compound, symmetry, system, method, remark, result
PtPdMn4, Amm2, -, MACE-MPA-0 (machine-learned potential), -, lowest optical phonon at the zone centre (negative if imaginary) 74.25 cm⁻¹
PbAt2, P63mc, -, mBJ+SOC, -, hole mass (harmonic mean over directions) 0.289 m_e
Cu3ZnAl2, Imma, -1.2% biaxial strain in the (001) plane, WC, -, density of states within about 0.4 eV of the Fermi level 0.180 states/eV per atom
AgLiSi2, P-6m2, -, MACE-MPA-0 (machine-learned potential), without LO-TO splitting, highest zone-center phonon 585 cm-1